{"compound": "Cs2TlSbBr6", "space_group": "Fm-3m", "system": "temperature: 300, doping: 18", "method": "r²SCAN", "conductivity mass with 10¹⁸ electrons per cm³ at 300 K [mₑ]": 0.21, "complexity factor with 10¹⁸ electrons per cm³ at 300 K": 0.80, "peak power factor with electrons at 300 K for 10 fs along the best axis [μW/(cm K²)]": 1.6, "conductivity mass with 10¹⁸ holes per cm³ at 300 K [mₑ]": 0.16, "complexity factor with 10¹⁸ holes per cm³ at 300 K": 0.90, "peak power factor with holes at 300 K for 10 fs along the best axis [μW/(cm K²)]": 1.4}